| Crystal | Case | Theory | Remark | IAO atomic charge of hafnium in the electronic ground state [e] |
|---|---|---|---|---|
| Si(001)/nitrided SiO2/HfO2 stack | Hf atom (bonded to 7 O at 2.02 to 2.55 Å; 1.9 Å into the amorphous HfO2 from the SiO2/HfO2 interface nearest the channel's upper face) in a stack | HSE06 | one small model of the interface | 1.61 |